Calculated properties

| crystal | system | method | F-Cu distance at the transition state (a bond that the reaction forms) [Å] | Nb-O distance at the transition state (a bond that the reaction forms) [Å] | Nb-F distance at the transition state (a bond that the reaction breaks) [Å] | lower bound on the transition state's imaginary frequency [cm-1] |
|---|---|---|---|---|---|---|
| Cu2O(111) at zero adsorbate coverage | ligand transfer O* + NbF5 → O-NbF4* + F*, which hands F to a top Cu atom (originally bonded to 1 O), cell area 1.24 nm² | r2SCAN+rVV10 | 1.79 | 1.80 | 2.93 | 33 |